DFT results

At the r2SCAN+rVV10 level, a H(i)^{0} center in trigonal Sn2Sb2Te5 (space group P-3m1, trigonal) (36-atom simulation cell) shows a largest displacement of a host atom of 0.158 Å.
According to HSE06 hybrid DFT, a V(O)^{0} center (site 2 of 3) in clinopyroxene CoGeO3 (40-atom simulation cell) has a largest displacement of a host atom of 0.261 Å.
According to r2SCAN meta-GGA, a neutral Mo-on-Ta antisite (site 4 of 5) in Ta7Mo (space group Pmmm) (32-atom cell) has a largest displacement of a host atom of 0.056 Å.
According to r2SCAN meta-GGA, a H(i)^{0} center in trigonal ZrTi2N3 (space group P-3m1, trigonal) (48-atom simulation cell) has a largest displacement of a host atom of 0.132 Å.
At the DFT (PBEsol) level, an In(i)^{0} center in trigonal BaInTeO6 (space group P312, trigonal) (27-atom simulation cell) shows a largest displacement of a host atom of 0.347 Å.
At the r2SCAN meta-GGA level, a K(i)^{0} center in rhombohedral RbKPb2I6 (space group R3, rhombohedral) (30-atom simulation cell) shows a largest displacement of a host atom of 0.713 Å.
At the r2SCAN meta-GGA level, a H(i)^{0} center in cubic Ba2MgBiO6 (space group Fm-3m, cubic) (30-atom simulation cell) shows a largest displacement of a host atom of 0.353 Å.
At the r2SCAN meta-GGA level, a F(i)^{0} center in triclinic Ge15C (space group P1, triclinic) (32-atom simulation cell) shows a largest displacement of a host atom of 0.033 Å.
At the r2SCAN meta-GGA level, a H(i)^{0} center in tetragonal LaZnSi (space group I41md, tetragonal) (30-atom simulation cell) shows a largest displacement of a host atom of 0.034 Å.
According to r2SCAN meta-GGA, a H(i)^{0} center in tetragonal Mg2Ir5CoB2 (space group P4/mbm, tetragonal) (40-atom simulation cell) has a largest displacement of a host atom of 0.186 Å.
At the r2SCAN meta-GGA level, an Al(i)^{0} center in monoclinic Ga2AlAs3 (space group Cc, monoclinic) (48-atom simulation cell) shows a largest displacement of a host atom of 0.145 Å.
At the r2SCAN meta-GGA level, a neutral O interstitial in Si7CGe6 (space group R3) (28-atom cell) shows a largest displacement of a host atom of 0.514 Å.